Computed values

formula & symmetry & case & functional & remark & τ_ideal (true shear stress, first peak) [GPa] \\
\hline
hafnium diboride & No. 191 & AlB2-type structure, in shear on (10-10) along [-12-10], other stresses relaxed & DFT (PBEsol) & the same calculation in r2SCAN missed its lab check & 45.2 \\